Computed values

interface of β-Al0.5In0.25Ga1.25O3 with β-Al0.25In0.25Ga1.5O3 grown on β-Ga2O3(001) / a dielectric-dependent hybrid + SOC (remark: this method failed a lab check: barrier for holes) / valence band step from β-Al0.25In0.25Ga1.5O3 to β-Al0.5In0.25Ga1.25O3: 0.058 eV
GaN covered by B0.6Si0.4O1.7 / r2SCAN with hybrid band edges (remark: a learned potential made the glass) / hole barrier height: 2.654 eV
CrSi2-type TaGe2(10-10)/SiO2(100) (P41212) Schottky contact / r2SCAN+rVV10 with HSE06 band edges (remark: this method failed a lab check: a barrier's change between two metals on one substrate) / n-SBH: 3.38 eV / p-SBH: 4.18 eV
VNi3/Si(111) / r2SCAN / interface energy: -0.35 J/m²
Ni3Si on H-terminated diamond(110) / r2SCAN / interface energy: 1.11 J/m²
orthorhombic inverse perovskite Sr3SiO(100) grown on γ-Sr2GeSe4(010) / r2SCAN+rVV10 with HSE06 band edges / valence band step from Sr2GeSe4 to Sr3SiO: 2.40 eV / conduction band step from Sr2GeSe4 to Sr3SiO: 0.45 eV
O interstitial at the ZrSi2/Si interface with ZrSi2(010) ∥ Si(001), 1.69 × 10¹⁴ atoms per square centimeter / r2SCAN (remark: an idealized interface; this method failed its lab check) / change in electron barrier height upon doping: -0.05 eV
CoGa on InGaP2(001) / r2SCAN with HSE06 band edges (remark: this method failed a lab check: a barrier's change between two contacts on one III–V crystal; this method failed a lab check: a barrier's change between two nitrides or other such compounds on Si or Ge) / n-SBH: 0.81 eV / p-SBH: 0.92 eV
amorphous Ta0.6Pr0.4O2.1 on 4H-SiC / dielectric-dependent PBE0 (remark: a learned potential made the glass; 4f levels left out) / calculated gate dielectric bandgap: 5.863 eV
GaN covered by Mg0.9Sr0.1O0.73N0.18 / r2SCAN (remark: a learned potential made the glass) / gate insulator density ρ_ins: 3.040 g/cc / optical dielectric constant of the insulator: 3.431
Sc2Pt/3C-SiC(100) / r2SCAN with HSE06 band edges (remark: this method failed its lab check) / n-SBH: 0.26 eV / p-SBH: 1.96 eV
tetragonal RbN3(112) grown on cubic CaSe(100) / r2SCAN+rVV10 with HSE06 band edges / valence band step from CaSe to RbN3: -1.86 eV / conduction band step from CaSe to RbN3: 0.85 eV